Calculated properties

HF2⁻-mediated Si–N bond scission in the SiCN model cluster Si(CH3)3-NHSiH3 in water, associative attack at 1 molar etchant, with 3 more water molecules included explicitly / ωB97M-V/C-PCM//B3LYP-D4 (remark: this method missed its lab check; the change with temperature is unreliable; ωB97M-V's Si-N barriers are far below those from measured etch rates) / per-bond log10 TST rate (rate in s⁻¹) for 1 M etchant at T = 80 °C -2.5
Ta–O bond cleavage in TaO(OH)2-OTaO(OH)2 (a cluster model of Ta2O5) by HF in aqueous solution, extra explicit waters: 3, etchant: 1 M, path: new group binds to the metal first / LC-ωPBE-D3(BJ)/SMD//B3LYP-D4 (remark: this method missed its lab check; the change with temperature is unreliable; the metal has fewer neighbors than in many solids, so may react far more easily than its film; the metal may hold too few waters; ωB97M-V's barriers on metals are below measured ones; forms with a further bridge, which can be much lower, were left out) / per-bond log10 TST rate (rate in s⁻¹) for 1 M etchant at T = 80 °C -1.8
the aqueous cleavage of the Si-O bond of SiF3-OSO2OH (a cluster model of SiO2 in sulfuric acid) by water (helped by H3PO4), 3 further explicit waters, etchant at 1 mol/L, associative path / r²SCAN-D4/SMD//B3LYP-D4 (remark: this method missed its lab check; the change with temperature is unreliable; a lower path may exist) / per-bond log10 TST rate (rate in s⁻¹) for 1 M etchant at T = 80 °C 8.0 / per-bond log10 TST rate (rate in s⁻¹) for 1 M etchant at T = 160 °C 9.1
aqueous oxidation of the Si-Si bond of Si(SiH3)(OH)2-SiH3 (a cluster model of silicon) by peracetic acid with HF, nonconcerted oxidation, 3 additional explicit H₂O, 1 M preformed etchant complex / LC-ωPBE-D3(BJ)/SMD//B3LYP-D4 (remark: this method missed its lab check; the change with temperature is unreliable) / log10 of the reaction rate per bond in 1/s from the Eyring equation at 80 °C with the preassociated etchant complex at 1 M -2.5